Simulation summary

compound, symmetry, system, theory, calculated photon energy of the first bright exciton (counted from G0W0's gap) [eV]
MgNb₂O₆ (magnesium niobate), Pbcn, gap: G0W0, "the Bethe-Salpeter equation (on r2SCAN's bands, from G0W0's gap)", 4.70
NaLiBeF₄ (sodium lithium beryllium fluoride), Pnma, gap: G0W0, "the Bethe-Salpeter equation (on r2SCAN's bands, from G0W0's gap)", 11.26